r2SCAN predicts that a Ga atom (neighbours O at 1.83, 1.85, 1.87 and 1.88 Å; nearest metal Ga at 3.03 Å; 4.53 Å from the defect) at an O vacancy (charge +1; the missing O was bonded to 2 Ga and 1 Zn; nearest metals Ga at 1.7 Å, Ga at 1.8 Å, Zn at 2.2 Å, Zn at 3.0 Å and Ga at 3.0 Å) in a-GaZnO (Ga:Zn = 2:1) (remark: a learned potential made the glass; this form is never the stable one in HSE06) has a local s spin magnetization inside the PAW sphere of 0.003 electrons, a p contribution to the atom's net spin in its projector augmented-wave (PAW) sphere of 0.003 electrons and a local d spin magnetization in the PAW sphere of 0.001 electrons. ωB97X-D3(BJ) gives gaseous AuCl⁻ (doublet, anion of: gold monochloride) an Au partial atomic charge (Hirshfeld) of -0.43 e, a Cl partial atomic charge (Hirshfeld) of -0.57 e, a net Hirshfeld spin population at the Au site of 0.85 and a net Hirshfeld spin population at the Cl site of 0.15. r²SCAN+rVV10 predicts that a tetragonal PbZr₀.₅Ti₀.₅O₃(001) film (space group P4mm) between two short-circuited SrO-terminated SrMoO₃(001) electrodes (17 cation planes thick, ending in (Zr,Ti)O2, ordered alloy, cubic perovskite SrMoO3 strained to fit the film, abrupt single-domain model, planes counted from the interface that the polarization points away from) (remark: not checked against measurements) has a Bader charge averaged over the cations in cation plane 13 of 2.47 e, a Bader charge averaged over the cations in cation plane 14 of 1.40 e, a Bader charge averaged over the cations in cation plane 15 of 2.45 e, a Bader charge averaged over the cations in cation plane 16 of 1.39 e and a Bader charge averaged over the cations in cation plane 17 of 2.40 e. LAK on r²SCAN geometries predicts that a Ga atom (bonded to 4 O; 3.29 Å from the defect) at an O vacancy holding one H (charge -1; as H on metal; the missing O was bonded to 1 Ga and 3 Zn; nearest metals Ga at 1.5 Å, Zn at 1.7 Å, Zn at 1.8 Å, Zn at 2.0 Å and Ga at 3.3 Å) in a-GaZnO (Ga:Zn = 1:1) (remark: such values missed their lab check; a learned potential made the glass; metals trap two of the electrons, and in HSE06 such forms are almost never as stable as charge +1) has a ⁷¹Ga C_Q of -25.0 MHz. HSE06-D3(BJ)//r²SCAN+rVV10 predicts that the reaction O-H* + Hf(NMe2)4 → O-Hf(NMe2)3* + HNMe2 (Hf(NMe2)4 = tetrakis(dimethylamido)hafnium) at a full inhibitor layer of butylphosphonic acid (bound by BuPO3H2 + OH* → PC4H10O3* + H2O; 3.4 per nm²), less one molecule per cell, on amorphous SiO₂ film surface with an areal OH density of 4.1/nm² (1.45 nm² cell) (remark: not checked against measurements; a higher saddle may lie on the way; an unconfirmed saddle; one patch of a glass that a learned potential made; the slab has a lower form) has a transition-state energy relative to the separated reactants of -0.94 eV and a ΔE‡ (from the adsorbed state) of 0.44 eV. HSE06 gives La,Al-codoped polar orthorhombic (Pca2_1) Hf₀.₅Zr₀.₅O₂ with La on 3.12% and Al on 3.12% of the cation sites and compensating vacancies on 1.56% of the O sites (stress-free, one quasi-random Hf15Zr15LaAlO63 cell) (remark: not checked against measurements) a cell parameter a of 5.256 angstrom, a b-axis length of 5.038 angstrom and a lattice constant c of 5.093 angstrom. r2SCAN gives an Li atom dissolved interstitially in amorphous SiO₂ (charge +1, Fermi level at mid-gap, mean over cells' lowest sites) (remark: not checked against measurements; a learned potential made the glass) a heat of solution relative to bulk Li of -1.76 eV and an incorporation energy relative to an isolated Li atom of -3.34 eV. transition-state theory on HSE06-D3(BJ)//r²SCAN+rVV10 predicts that the reaction [C3H6Cl2Si]H* + RuO4 → [C3H6Cl2Si]ORuO2(OH)* at a full inhibitor layer of trichloro(propyl)silane (bound by Si(nPr)Cl3 + H* → SiC3H7Cl2* + HCl; 2.6 per nm²) on amorphous Si3N4 with 4.3 NH2 and 4.3 NH per nm² (1.16 nm² cell, gas at 10 Pa) (remark: not checked against measurements; its edge-sharing tetrahedra may be unusually reactive; its electronic state is in doubt; one patch of a glass that a learned potential made; the slab has a lower form; with estimated vibrations) has a log₁₀ of the net reaction rate per surface site (s⁻¹) at 150 °C, side reactions ignored of -6.7, a log₁₀ of the net reaction rate per surface site (s⁻¹) at 250 °C, side reactions ignored of -5.3 and a log₁₀ of the net reaction rate per surface site (s⁻¹) at 350 °C, side reactions ignored of -4.3. ωB97X-D3(BJ) gives gaseous Hf(OiPr)3 (name: triisopropoxohafnium) a zero-point energy correction of 8.019 eV. HSE06 gives Ni on Ga's site in zinc-blende GaAs (F-43m) (net spin 2 μB at charge -1 and 1 μB at charge -2) (remark: such energies were too low in their lab check) a vertical optical ionization energy, electron to the conduction band, initial charge state -2 of 0.24 eV and a classical (Franck-Condon) emission energy for radiative hole capture at charge -2 of 1.12 eV. r²SCAN+rVV10 predicts that the reaction HfCp(NMe2)3 → Hf(C5H5)(NMe2)2* + NMe2* (HfCp(NMe2)3 = (cyclopentadienyl)tris(dimethylamido)hafnium) on amorphous Ta2O5 with 4.7 OH per nm² (1.27 nm² cell) (remark: this method missed its lab check on barriers; one patch of a glass that a learned potential made; the slab has a lower form) has a ΔE‡ (from the adsorbed state) of 0.34 eV and a transition-state energy relative to the separated reactants of -1.70 eV. r²SCAN+rVV10//rev-vdW-DF2 predicts that the splitting of adsorbed CH₃C(CH)CH into adsorbed CH₂C(CH)CH and one hydrogen adatom on the silicon-terminated (10-11) plane of hexagonal MoSi₂ (remark: the same calculation in rev-vdW-DF2 missed its lab check) has an activation barrier relative to the adsorbed reactant of 1.17 eV. rev-vdW-DF2 predicts that the reaction O2* → 2 O* on Co/Si-terminated CoSi2(110) (remark: not checked against measurements) has an energy of reaction with all species adsorbed separately of -4.40 eV. LC-ωPBE-D3(BJ)/SMD//B3LYP-D4 predicts that water-induced Si–O bond scission in aqueous Si(OH)₃-OSi(OH)₃ (a molecular model of SiO₂) (1 further explicit water, in pure water, associative path) (remark: this method missed its lab check) has a free energy of the pre-reaction complex with respect to the isolated reactants at 25 °C of 5.8 kJ mol⁻¹, a ΔG‡(TS1) vs. separated reactants (Si–O formation, 25 °C) of 64.5 kJ mol⁻¹, a relative Gibbs energy of the intermediate adduct (25 °C, separated reactants taken as zero) of 62.2 kJ mol⁻¹, a relative Gibbs energy of TS2 at 25 °C (Si-O cleavage and 2 H transfers, separated reactants set to zero) of 108.6 kJ mol⁻¹ and a product-complex free energy at 25 °C, referenced to the free reactants of 23.9 kJ mol⁻¹. HSE06 on r²SCAN geometries gives a Ga atom (bonded to 4 O; 2.99 Å from the defect) at interstitial H (charge +1; as a hydroxyl; nearest metals Ga at 2.4 Å, Ga at 2.4 Å, Zn at 2.4 Å, Ga at 2.7 Å and Zn at 2.9 Å) in amorphous InGaZnO_x (In/Ga/Zn molar ratio 1/2/1) (remark: such values missed their lab check; a learned potential made the glass) a ⁷¹Ga C_Q of 20.3 MHz. r²SCAN+rVV10 predicts that a tetragonal PbZr₀.₅Ti₀.₅O₃(001) film (space group P4mm) between two short-circuited NbO₂-terminated SrNbO₃(001) electrodes (17 cation planes thick, ending in PbO, ordered alloy, cubic perovskite SrNbO3 strained to fit the film, abrupt single-domain model) (remark: not checked against measurements) has a lower principal epitaxial strain of the electrode on the film (tensile positive) of -0.9 % and a maximum in-plane principal strain applied to the electrode to match the film (positive for tension) of -0.9 %. r²SCAN+rVV10 predicts that one Ru atom on free-standing monolayer h-BN with a Stone-Wales defect (where it lands from above, in a periodic sheet of 72 atoms) (remark: the atom heals the defect) has a HOMO energy relative to the vacuum level on the atom's side of -4.10 eV and a LUMO energy relative to the vacuum level on the atom's side of -2.73 eV. r2SCAN gives an O atom (bonded to 4 Zn at 1.90 to 2.12 Å) in a-InZnO (In:Zn = 1:3) (defect-free, quenched sample 3) (remark: such values missed their lab check; a learned potential made the glass) a ¹⁷O NMR quadrupolar coupling parameter C_Q of -2.16 MHz and an electric field gradient asymmetry parameter of 0.83. RPBE gives Si substituting for Ti at the coincidence interface of C54 TiSi2(001) with Ti-terminated TiN(111) (one antisite atom per 1.38 nm², matched at 7:19 surface cells, rotated by 4.2°, TiN strained by -3.1% and -3.6%, with a the shortest axis and c the longest) (remark: the same calculation in r2SCAN missed its lab check; an idealized interface, with no sites tried inside the TiN; the host has moments that may be an artifact; the interface was relaxed in a higher electronic state; the conductor would break within itself first) a Rice–Wang strengthening energy per antisite atom on the TiN fracture surface (positive if strengthening, negative if embrittling) of -0.29 eV. rev-vdW-DF2//r²SCAN+rVV10 predicts that the reaction Si2H6(g) + H* → Si2H5* + H2(g) (exchange with a surface group; the molecule's Si atom gives one of its own H atoms to the leaving group, and takes the surface's) at a surface Ge atom next to Si on Si(001) surface with a 2×1 surface unit cell and H termination (2.36 nm² cell) (remark: not checked against measurements) has an adsorption energy of the reactant before it reacts (negative values mean binding) of -0.35 eV, a reaction energy ΔE, separated reactants → separated products of -0.49 eV, an E_rxn with the gaseous product still adsorbed, relative to the separated reactants of -0.54 eV and an energy needed to release the adsorbed product into the gas phase of 0.05 eV. HSE06 on r²SCAN geometries predicts that an In atom (with a share of the trapped electrons; neighbours O at 2.15, 2.23 and 2.40 Å; nearest metal Zn at 2.63 Å; 3.1 Å from the defect) at interstitial H (charge -1; as a hydroxyl; nearest metals Zn at 2.4 Å, Zn at 2.5 Å, Zn at 2.6 Å, In at 3.1 Å and Ga at 3.3 Å) in amorphous InGaZnO4 of low density (5.24 g/cm³) (remark: such values missed their lab check, which had only other elements; a learned potential made the glass; metals trap two of the electrons, and in HSE06 such forms are almost never as stable as charge +1; includes a lasting rearrangement of the glass; the sign means little, as η is near 1) has a C_Q(¹¹⁵In) of -370 MHz and an electric field gradient asymmetry parameter of 0.93. transition-state theory on r²SCAN+rVV10 gives a lone cobalt adatom on a pseudomorphic Ag monolayer film on Mo(110) (remark: not checked against measurements; the clean slab's structure differs between functionals; the added element's arrangement is assumed) a site-to-site jump frequency per path along the easiest direction at 25 °C of 3.7e+07 s⁻¹, a site-to-site jump frequency per path along the easiest direction at 100 °C of 3.4e+08 s⁻¹, a site-to-site jump frequency per path along the easiest direction at 250 °C of 4.4e+09 s⁻¹ and a site-to-site jump frequency per path along the easiest direction at 400 °C of 1.8e+10 s⁻¹. HSE06+rVV10 on r²SCAN+rVV10 geometries predicts that one Ni atom on free-standing monolayer 1H-MoS2 with three empty S columns about one ring (remark: the same calculation in r2SCAN+rVV10 missed its lab check) has an Eb at the lowest-energy site, relative to the free atom (positive = bound) of 3.70 eV, an energy at the top of the pass-through barrier, relative to the atom far from the sheet of -2.67 eV, an energy at the global minimum site vs. adatom on the pristine sheet of -1.40 eV and an energy relative to an adatom on the pristine sheet at the transition state for passing through of -0.36 eV. RPBE ΔSCF on r²SCAN+rVV10 geometries gives a Cl atom (in Cl2MoO2; bonded to Mo) of reacted MoO2Cl2 (split into Cl2MoO (on Al and Ru) and O (on Al and Ru)) on pristine RuAl(110) (coverage 1.00 per nm²) (remark: its lab check passed, but had no case like this; other products may be lower) a Cl 2p3/2 BE (vs. EF, one-point calibration to experiment) of 198.22 eV.